amorphous As2Se3 network, reaction Se-Se + H2O → Se-OH + H-Se of one molecule with one Se-Se bond, at one 2.46 Å bond picked for a low transition state, with the attacked Se bonded to 1 As and 1 Se, and the leaving Se to 1 As and 1 Se at an angle of 80° to the bond by transition-state theory on r2SCAN+rVV10 (remark: not checked against measurements; a learned potential made the glass; no tunnelling or back reaction) -> log10(A/s⁻¹) at 900 °C (ZPE term included in A) 12.2
amorphous GeSe network, reaction Ge-Ge + CH3OH → Ge-OCH3 + H-Ge of one molecule with one Ge-Ge bond, at one 2.52 Å Ge–Ge bond chosen for both a low-energy transition state and a low-energy product, with the attacked Ge bonded to 3 Se and 1 Ge and the leaving Ge bonded to 2 Se and 2 Ge at 96°, 102° and 140° to the bond by transition-state theory on r2SCAN+rVV10 (remark: not checked against measurements; a learned potential made the glass; other bonds change too; a higher saddle may lie on the way; no tunnelling or back reaction) -> log10(A/s⁻¹) at 25 °C (ZPE term included in A) 15.2, log10 of the rate constant in s⁻¹ from the pre-reaction complex at 400 °C 4.4, log10 of the reaction rate per bond in s⁻¹ at 400 °C, in equilibrium with the gas at 1 bar -4.6, log10(A/s⁻¹) at 400 °C (ZPE term included in A) 13.9, log10 of the rate constant in s⁻¹ from the pre-reaction complex at 900 °C 8.0, log10 of the reaction rate per bond in s⁻¹ at 900 °C, in equilibrium with the gas at 1 bar -0.7